HSE06 gives an interstitial H atom paired with Se replacing As (H(i)–Se(As)) in GaAs (charge +1, spin 1/2, about C3v symmetry, nucleus: As with 4 Ga at 2.42 to 2.45 Å, 4.61 Å from the atom with the most spin, mean of 3 alike) (remark: this charge is never the stable one; the isotropic part lacks core polarization; in a test radical the isotropic part was over 25% off the all-electron value) a principal HFCC A(⁷⁵As), smallest in magnitude of 4.79 MHz, an arsenic-75 hyperfine tensor eigenvalue with the middle absolute value of 7.40 MHz and a largest-magnitude principal value of the ⁷⁵As hyperfine tensor of 42.9 MHz.